crystal & case & method & remark & result \\
\hline
H/Si(100)-(2×1) at 1 ML coverage (one H on each dimerized Si) & band of the Si-C stretch of CH2 bonded to C and Si (mixed with the skeletal bend at Si bonded to C, two Cl and Si; one mode per cell) at the reacting site after the step Si-H* + Si(nPr)Cl3 → Si-Si(nPr)Cl2* + HCl, lateral cell size 1.2 nm² & r2SCAN+rVV10 & not checked against measurements; this method's intensities are noisy on Si and Ge, and weak ones by twofold or more; the product may have lower forms & integrated IR absorption intensity per cell, polarised along the surface normal 8.0 km/mol \\
low-cristobalite SiO$_2$(101) (single-silanol coverage: 4.9 nm⁻²) & band of the Hf-O stretch of O bonded to Hf and Si (mixed with the O-Si stretch of SiH3 bonded to O; one mode per cell) at the reacting site after the step Hf-O-H* + SiH3(NiPr2) → Hf-O-SiH3* + HNiPr2 (earlier: HfCl4 binds at O-H and loses Cl as HCl, then H2O replaces the grafted group's Cl with OH, releasing HCl (three times)), lateral cell size 1.6 nm² & DFT-PBEsol & not checked against measurements; the product may have lower forms; less sure, as it couples to atoms that were held; rough, from few k-points & integrated IR absorption intensity per cell, summed over both in-plane polarisations 13 km/mol \\